Simulation summary

With r2SCAN, we obtain for KSCN (potassium thiocyanate) in Pmn2₁ an enthalpy of formation of -0.51 eV/atom. In experiments on KSCN (Pbcm), the formation enthalpy is -47 kcal/mol, or -0.51 eV/atom (298 K).

Calculations on HgPdCl₆ in P4₂/m (non-spin-polarized) with r2SCAN+rVV10 yield an enthalpy of formation of -0.70 eV/atom.

Calculations on TlLuTe₂ in R3̄m with r2SCAN+rVV10 yield a ρ of 7.94 g/cc, a formation energy with respect to competing phases of -51 meV/atom and an atomization energy per atom of 4.12 eV/atom. In the lab, it shows a density of 7.73 g/cm³ (α-NaFeO2 type, X-ray density).

Calculations on MgPdGa in Pnma with PBEsol, Reuss's bound at 300 K yield a PBEsol-calculated K_Reuss at 300 K of 79.6 GPa.

Calculations on ordered Sr₀.₅Ca₀.₅ZrO₃ in R3 with PBEsol yield a V/N of 13.4 Å³ per atom.

With r2SCAN, we obtain for Ca₃Zn₂As₂H₄ in I4/mmm a V/N of 15.9 Å³ per atom.

Calculations on TbMnO₃ (terbium manganite) in Cmcm with r2SCAN yield an enthalpy of formation of -2.94 eV/atom.

With r2SCAN+rVV10, we obtain for Be(N3)Cl in Pnma a ρ of 1.91 g/cc, a formation energy with respect to competing phases of 313 meV/atom and an atomization energy per atom of 4.35 eV/atom.

Calculations on Cd₃Te₂I₂ in P4̄m2 with r2SCAN+rVV10 yield a magnetic moment per atom of 0.00 Bohr magnetons per atom.

With r2SCAN with independent particles and HSE06's gap, at long wavelengths, we obtain for KLiSe in P4/nmm an independent-particle birefringence Δn in the long-wavelength limit of 0.013 and an index of refraction n(λ → ∞) at the independent-particle level of 1.97.

With PBEsol, we obtain for ScRuSb in F4̄3m a computed band gap E_g of 0.00 eV.

With vdW-DF-cx, we obtain for CsHBr₂Cl₂ in C2/m a ρ of 3.42 g/cc.